HSE06 + Boltzmann transport with a constant mean free path gives LaPdPb in P-62m (r2SCAN structure) (remark: not checked against measurements) a transverse orbital magnetoresistance Δρ/ρ (averaged over three axes, with field times mean free path at 100 T nm) of 0.96 %, a transverse orbital magnetoresistance Δρ/ρ (averaged over three axes, with field times mean free path at 1000 T nm) of 50 %, a longitudinal orbital magnetoresistance Δρ/ρ (averaged over three axes, with field times mean free path at 100 T nm) of 0.15 % and a longitudinal orbital magnetoresistance Δρ/ρ (averaged over three axes, with field times mean free path at 1000 T nm) of 3.4 %.

LAK on r2SCAN geometries predicts that a Ga atom (neighbours O at 1.82, 1.83 and 1.88 Å; nearest metal In at 3.12 Å; 1.8 Å from the defect) with the most spin in its sphere at an O vacancy holding one H (charge 0; as H on metal; the missing O was bonded to 2 In and 1 Ga; nearest metals Ga at 1.8 Å, In at 2.2 Å, In at 2.4 Å, Ga at 3.3 Å and Zn at 3.3 Å) in reduced-density amorphous InGaZnO4 (ρ = 4.75 g cm⁻³) (remark: a learned potential made the glass; it may ionize in a larger cell; this form is never the stable one in HSE06) has a net s spin on the atom (in its PAW sphere) of 0.115 electrons, a net p spin on the atom (in its PAW sphere) of 0.082 electrons and a net d spin on the atom (in its PAW sphere) of 0.003 electrons.

transition-state theory on r2SCAN+rVV10 gives MoCl5 adsorbed on a full inhibitor layer of thiophene (bound by thiophene → C4H4S*; 2.6 per nm²), less one molecule per cell, on bare Mo(110) (1.54 nm² cell, gas at 10 Pa) (remark: not checked against measurements; with estimated vibrations) a log10 of the equilibrium fractional coverage by the intact molecule, ignoring reactions (400 °C) of 0.0.

rev-vdW-DF2 predicts that the reaction SiI* → I* + Si* on Si-terminated hexagonal MoSi2(10-11) (remark: the barrier may be too low, as DFT didn't follow the whole path) has a Si-I distance in the transition state (breaking bond) of 2.99 Å, a magnitude of the transition state's imaginary frequency (rigid slab) of 24 cm-1, a net Bader charge on the adsorbate in the transition state of -0.27 e and a zero-point correction to the forward barrier of -0.01 eV.